formula; symmetry; method; result
C24H20N2O10Pb2; P-1; r²SCAN+rVV10; "hole effective mass mh* at 7° from [010] 4.9 m_0; hole mass 11° off the ab-plane normal 18 m_0; effective mass of holes at 9° to the bc-plane normal 47 m_0"
Cu2Fe3NbO24P6; P1; r²SCAN+U; "effective hole mass along a direction 5° from the a axis 4.8 m_0; hole mass along an axis tilted 27° from [110] 16 m_0"
C7H9LiO9S; P-1; r²SCAN+rVV10; "effective hole mass parallel to a 2.0 m_0; out-of-plane hole effective mass (⊥ ab) 25 m_0"
C10H8BCl2N2; P-1; r²SCAN+rVV10; "hole mass along an axis tilted 6° from [1−10] 0.82 m_0; hole mass along an axis tilted 20° from [110] 3.5 m_0; out-of-plane hole effective mass (⊥ ab) 25 m_0"